Computed values

Formula & Space group & Case & Theory & Remark & Result \\
\hline
Ti2TaPt5 & P4/mmm & (112) surface, slab: large & RPBE & - & E_ads of OH (RPBE) -1.612 eV \\
Sr8Mn3N8 & C2/m & (010) surface & RPBE & - & E_ads of OH (RPBE) -2.31 eV; E_ads of OOH (RPBE) 1.02 eV; difference in adsorption energies ΔΔE_ads(OH − OOH) at the RPBE level -3.337 eV \\
zirconium copper phosphide ZrCu₂P₂ & P3̄m1 & (101̄1) face & RPBE & - & E_ads of OH (RPBE) -0.46 eV; chlorine adsorption energy calculated with the RPBE functional -0.91 eV; RPBE adsorption energy of Cl relative to that of OH -0.446 eV \\
intermetallic Au₇CdAl₂ & I4/mmm & (114) face & RPBE & - & E_ads of OH (RPBE) -0.97 eV; E_ads of OOH (RPBE) 2.63 eV; difference in adsorption energies ΔΔE_ads(OH − OOH) at the RPBE level -3.6 eV \\
calcium cobalt silicide CaCo₂Si₂ & I4/mmm & (001) face & RPBE & - & E_ads of OH (RPBE) -1.24 eV; chlorine adsorption energy calculated with the RPBE functional -2.14 eV; RPBE adsorption energy of Cl relative to that of OH -0.901 eV \\
Cu1 Ge1 P1 Se1 & R3m & - & RPBE & −0.57 eV on another face & E_ads of OH (RPBE) 0.59 eV \\
intermetallic GdZn₃ & Pnma & (001) face & RPBE & - & E_ads of OH (RPBE) -1.40 eV; chlorine adsorption energy calculated with the RPBE functional -2.23 eV; RPBE adsorption energy of Cl relative to that of OH -0.831 eV \\
gadolinium zirconium antimonide GdZrSb & I4/mmm & (001) face & RPBE & - & E_ads of OH (RPBE) -1.52 eV; E_ads of OOH (RPBE) 1.75 eV; difference in adsorption energies ΔΔE_ads(OH − OOH) at the RPBE level -3.274 eV \\
thulium rhodium germanide Tm₂Rh₃Ge₅ & C2/c & (001) face & RPBE & - & E_ads of OH (RPBE) -0.66 eV \\
CuSn2Sb3 & Cc & - & RPBE & relaxed again to a volume 9% larger than its try's & E_ads of OH (RPBE) -0.05 eV \\
manganese iron gallium hydride Mn₂Fe₄Ga₂H & P4/mmm & (001) face & RPBE & - & E_ads of OH (RPBE) -0.70 eV \\
nickel orthotitanate & Fd3̄m & (100) face, slab: large & RPBE & - & E_ads of OH (RPBE) 0.49 eV \\
intermetallic KAu₂Bi₄ & P4₂/mnm & (100) face, slab: large & RPBE & relaxed again to a volume 9% larger than its try's & E_ads of OH (RPBE) -0.04 eV; E_ads of OOH (RPBE) 3.18 eV; difference in adsorption energies ΔΔE_ads(OH − OOH) at the RPBE level -3.218 eV \\
In3 P1 S2 & Immm & (011) face & RPBE & - & E_ads of OH (RPBE) -0.02 eV \\
intermetallic ZrMoMn & Imma & (100) face, slab: large & RPBE & - & E_ads of OH (RPBE) -1.856 eV \\
dysprosium nickel arsenide DyNi₃As₂ & C2/m & (113̄) face & RPBE & - & E_ads of OH (RPBE) -0.79 eV; chlorine adsorption energy calculated with the RPBE functional -1.49 eV; RPBE adsorption energy of Cl relative to that of OH -0.697 eV \\
lead lanthanum oxide PbLaO & P4/nmm & (102) face & RPBE & - & E_ads of OH (RPBE) -1.60 eV \\
intermetallic Ca₃Mg₄In₄ & Immm & (121) face & RPBE & - & E_ads of OH (RPBE) -1.74 eV; chlorine adsorption energy calculated with the RPBE functional -2.12 eV; RPBE adsorption energy of Cl relative to that of OH -0.382 eV \\
titanium silicide Ti₅Si₄ & Pnma & (021) face, slab: large & RPBE & - & E_ads of OH (RPBE) -2.35 eV \\
B2 ScMg & Pm3̄m & (100) face & RPBE & - & E_ads of OH (RPBE) -2.16 eV \\
hafnium tantalum carbide HfTa₅C₅ & Cm & (131) face, slab: large & RPBE & - & E_ads of OH (RPBE) -0.84 eV \\
Ni10SnP3 & P-3m1 & (0001) surface & RPBE & - & E_ads of OH (RPBE) -0.36 eV; chlorine adsorption energy calculated with the RPBE functional -1.20 eV; RPBE adsorption energy of Cl relative to that of OH -0.841 eV \\
Hf2Sb3Te & P4mm & (001) surface & RPBE & - & E_ads of OH (RPBE) -0.56 eV \\
platinum iridium oxide PtIrO₄ & Cmmm & (010) face & RPBE & - & E_ads of OH (RPBE) 0.78 eV; E_ads of OOH (RPBE) 3.78 eV; difference in adsorption energies ΔΔE_ads(OH − OOH) at the RPBE level -3.006 eV \\
yttrium copper arsenide YCuAs₂ & P4/nmm & (102) face & RPBE & - & E_ads of OH (RPBE) -1.51 eV; E_ads of OOH (RPBE) 1.78 eV; difference in adsorption energies ΔΔE_ads(OH − OOH) at the RPBE level -3.288 eV \\
intermetallic BaPt₂Zn₉ & I4₁/amd & (110) face & RPBE & - & E_ads of OH (RPBE) -0.76 eV; chlorine adsorption energy calculated with the RPBE functional -1.63 eV; RPBE adsorption energy of Cl relative to that of OH -0.869 eV \\
AgBi3 & Imm2 & (010) surface & RPBE & - & E_ads of OH (RPBE) 0.65 eV; E_ads of OOH (RPBE) 3.89 eV; difference in adsorption energies ΔΔE_ads(OH − OOH) at the RPBE level -3.236 eV \\
β-Ti₃Au & - & (211) face & RPBE & - & E_ads of OH (RPBE) -2.17 eV; chlorine adsorption energy calculated with the RPBE functional -2.53 eV; RPBE adsorption energy of Cl relative to that of OH -0.363 eV \\
intermetallic Sr₄IrZn₃ & Pmm2 & (001) face & RPBE & - & E_ads of OH (RPBE) -1.62 eV; chlorine adsorption energy calculated with the RPBE functional -2.55 eV; RPBE adsorption energy of Cl relative to that of OH -0.924 eV \\
PtSnTe & Pca21 & (100) surface, slab: large & RPBE & - & E_ads of OH (RPBE) -0.05 eV; E_ads of OOH (RPBE) 3.37 eV; difference in adsorption energies ΔΔE_ads(OH − OOH) at the RPBE level -3.417 eV \\
BaCu3O4 & Cmmm & (001) surface, slab: large & RPBE & relaxed again to a volume 9% larger than its try's & E_ads of OH (RPBE) -0.06 eV; E_ads of OOH (RPBE) 3.20 eV; difference in adsorption energies ΔΔE_ads(OH − OOH) at the RPBE level -3.259 eV \\
intermetallic Ba₂Pt₂In & C2/c & (111̄) face & RPBE & relaxed again to a volume 8% larger than its try's & E_ads of OH (RPBE) -1.66 eV; E_ads of OOH (RPBE) 1.36 eV; difference in adsorption energies ΔΔE_ads(OH − OOH) at the RPBE level -3.02 eV \\